| Compound | Case | Functional | Remark | Electronic reaction energy [eV] | Reaction free energy with each gas at 1 bar (200 °C) [eV] | Reaction free energy with each gas at 1 bar (300 °C) [eV] | Reaction free energy with each gas at 1 bar (400 °C) [eV] |
|---|---|---|---|---|---|---|---|
| reaction 2 MoH2Cp2(g) + 15/16 (CH3)2NNH2(g) → Mo2N(s) + 67/16 CpH(g) + 15/16 CH4(g) + 7/8 NH3(g) | - | rev-vdW-DF2 | this method missed its lab check, putting depositions too far uphill | -1.93 | -4.37 | -4.88 | -5.38 |
| the reaction Ir(cod)Cp(g) + 1/2 CH3OH(g) → Ir(s) + cod(g) + CpH(g) + 1/2 HCHO(g) | cod: 1,5-cyclooctadiene | optB88-vdW//rev-vdW-DF2 | this method missed its lab check, putting depositions too far uphill | 0.33 | -0.68 | -0.87 | -1.06 |
| the reaction 3 Ni(tmeda)Cl2(g) + 7 AlI3(g) → Ni3Al(s) + 6 AlClI2(g) + 3 tmeda(g) + 9/2 I2(g) | tmeda: tetramethylethylenediamine | optB88-vdW//rev-vdW-DF2 | this method missed its lab check, putting depositions too far uphill | 2.91 | -0.34 | -0.94 | -1.54 |
| the reaction Ta(N(CH3)2)5(g) + 6 NH3(g) → TaN(s) + 10 HCN(g) + 19 H2(g) | - | rev-vdW-DF2 | this method missed its lab check, putting depositions too far uphill | 21.80 | 3.20 | 0.26 | -2.73 |
| reaction Ru(dmbd)(CO)3(g) + 5/4 CH3OH(g) → Ru(s) + 5/4 dmbd(g) + 3/2 CO2(g) + 5/4 HCHO(g) | dmbd: 2,3-dimethylbutadiene | optB88-vdW//rev-vdW-DF2 | this method missed its lab check, putting depositions too far uphill | 0.51 | -0.65 | -0.87 | -1.08 |
| reaction Cu(s) + CH3CH2I(g) → CuI(s) + 3/4 C(s) + 5/4 CH4(g) | - | optB88-vdW//rev-vdW-DF2 | not checked against measurements | -1.25 | -1.35 | -1.36 | -1.37 |
| reaction Hf(N(CH3)2)4(g) + SiH3CH3(g) → HfSi(s) + 4 CH3NCH2(g) + 3 H2(g) + CH4(g) | - | optB88-vdW//rev-vdW-DF2 | this method missed its lab check, putting depositions too far uphill | 4.94 | 0.53 | -0.26 | -1.04 |
| the reaction Mo(acac)3(g) + 3 BH3(g) → Mo(s) + 3 BH2OC(CH3)(CHC(CH3)(O))(g) + 3/2 H2(g) | acac: acetylacetonate | r2SCAN+rVV10//rev-vdW-DF2 | this method missed its lab check, putting depositions too far uphill | -4.38 | -4.48 | -4.52 | -4.55 |
| balanced reaction PtF<sub>6</sub>(g) + 3 CH<sub>3</sub>CH(CH<sub>3</sub>)OH(g) ⟶ Pt(s) + 6 HF(g) + 3 CH<sub>3</sub>C(CH<sub>3</sub>)O(g) | - | RPBE//rev-vdW-DF2 | this method missed its lab check, putting depositions too far uphill | -6.81 | -10.76 | -11.51 | -12.26 |
| reaction Ru(EtCp)2(g) + 5/6 [AlH(CH3)2]3(g) → RuAl(s) + 3/2 AlH2(CH3)(g) + 2 cyclo[C(CHCH3)CHCHCHCH](g) + 7/4 C2H4(g) + 5/2 H2(g) | - | RPBE//rev-vdW-DF2 | this method missed its lab check, putting depositions too far uphill | 4.61 | -0.18 | -1.02 | -1.86 |
| reaction Ni(Me-amd)2(g) + 3 chd(g) → Ni(s) + 3 C6H6(g) + 2 C2H4(g) + 4 HCN(g) + 6 H2(g) | Me-amd: N,N'-dimethylacetamidinate, chd: 1,3-cyclohexadiene | rev-vdW-DF2 | this method missed its lab check, putting depositions too far uphill | 6.55 | -2.24 | -3.72 | -5.21 |
| reaction 6 Cu(s) + O3(g) → 3 Cu2O(s) | - | rev-vdW-DF2 | not checked against measurements | -5.54 | -4.78 | -4.64 | -4.49 |
| reaction Sc(Me-amd)Cp2(g) + 4 SiH2I2(g) → ScSi(s) + 3 SiI2(g) + 6 C2H2(g) + 2 HCN(g) + 13/2 H2(g) + 2 I(g) | Me-amd: N,N'-dimethylacetamidinate | optB88-vdW//rev-vdW-DF2 | this method missed its lab check, putting depositions too far uphill | 26.03 | 14.75 | 12.70 | 10.64 |
| reaction Ti(C<sub>6</sub>H<sub>6</sub>)<sub>2</sub>(gas) + 2 SiH<sub>3</sub>Cl(gas) ⟶ TiSi<sub>2</sub>(solid) + 2 C<sub>6</sub>H<sub>6</sub>(gas) + 2 H<sub>2</sub>(gas) + 2 HCl(gas) | - | RPBE//rev-vdW-DF2 | this method missed its lab check, putting depositions too far uphill | -0.65 | -2.35 | -2.68 | -3.02 |
| reaction TiCpCl3(g) + 5 Al(C2H5)3(g) → Al3Ti(s) + AlCp(g) + AlCl3(g) + 15 C2H4(g) + 15/2 H2(g) | - | r2SCAN+rVV10//rev-vdW-DF2 | this method missed its lab check, putting depositions too far uphill | 16.12 | 2.66 | 0.31 | -2.01 |
| the reaction RhCp(CO)2(g) + 1/2 CH3OH(g) → Rh(s) + CpH(g) + 1/2 HCHO(g) + 2 CO(g) | - | rev-vdW-DF2 | this method missed its lab check, putting depositions too far uphill | 1.93 | 0.40 | 0.12 | -0.15 |
| reaction 1/7 Mo5Si3(s) + SiH4(g) → 5/7 MoSi2(s) + 2 H2(g) | - | optB88-vdW//rev-vdW-DF2 | not checked against measurements | -0.55 | -1.04 | -1.13 | -1.22 |
| the reaction CoCp(CO)2(g) + 2 SiH2Cl2(g) → CoSi2(s) + 5/2 C2H2(g) + 2 CO(g) + 4 HCl(g) | - | optB88-vdW//rev-vdW-DF2 | this method missed its lab check, putting depositions too far uphill | 8.59 | 4.48 | 3.71 | 2.93 |
| reaction 7.17 W(s) + W(CO)6(g) → 0.1277 W17O47(s) + 6 WC(s) | - | RPBE//rev-vdW-DF2 | this method missed its lab check, putting depositions too far uphill | -7.75 | -5.95 | -5.54 | -5.13 |
| reaction 3 MoF5(g) + 6 SiH3CH3(g) → Mo3Si(s) + 5 SiF3CH3(g) + 9 H2(g) + CH3(g) | - | r2SCAN+rVV10//rev-vdW-DF2 | this method missed its lab check, putting depositions too far uphill | -18.79 | -21.40 | -21.88 | -22.38 |
| reaction Cu(hfac)2(g) + CH3CH(CH3)OH(g) → Cu(s) + 2 Hhfac(g) + CH3C(CH3)O(g) | Hhfac: hexafluoroacetylacetone (enol), hfac: hexafluoroacetylacetonate | RPBE//rev-vdW-DF2 | this method missed its lab check, putting depositions too far uphill | -0.40 | -1.47 | -1.67 | -1.87 |
| reaction MoF5(g) + 27/4 SiH2I2(g) → MoSi2(s) + 1/4 SiF4(g) + 4 SiFI3(g) + 1/2 SiHI3(g) + 13/2 H2(g) | - | RPBE//rev-vdW-DF2 | this method missed its lab check, putting depositions too far uphill | -5.76 | -7.02 | -7.24 | -7.48 |
| reaction 6 [AlH(CH3)2]2(g) + 1/2 [ScCl3]2(g) → Al3Sc(s) + 6 Al(CH3)3(g) + 3 Al(CH3)2Cl(g) + 6 H2(g) | - | optB88-vdW//rev-vdW-DF2 | this method missed its lab check, putting depositions too far uphill | 4.42 | -1.73 | -2.90 | -4.08 |
| reaction Co(acac)2(g) + 1.269 Al(CH3)3(g) → Co(s) + 1.269 Al(acac)(CH3)2(g) + 0.6538 CHCCHCO(g) + 0.4038 CO2(g) + 1.904 CH4(g) | acac: acetylacetonate | r2SCAN+rVV10//rev-vdW-DF2 | this method missed its lab check, putting depositions too far uphill | -1.18 | -2.60 | -2.87 | -3.14 |